First-principles data

Compound	Case	Functional	Remark	¹⁷O C_Q [MHz]	η_Q
amorphous phase of InGaZnO₄ (270 K/ps quench)	O atom (bonded to 3 In and 1 Ga; 3.53 Å from the defect) at interstitial H (charge +1; as a hydroxyl; nearest metals Ga at 2.6 Å, Zn at 2.7 Å, In at 2.7 Å, In at 3.0 Å and In at 3.0 Å)	r²SCAN	such values missed their lab check; a learned potential made the glass; includes a lasting rearrangement of the glass	-2.89	0.44